Simulation summary

Task: estimate the TM result for PtNO2F6 (Cmmm, #65).
Answer: N(E) within ~0.2 eV of E_F 0.611 states/eV per atom, spin polarization near the Fermi level -83.90 % and largest local spin magnetic moment μ_spin 0.467 μ_B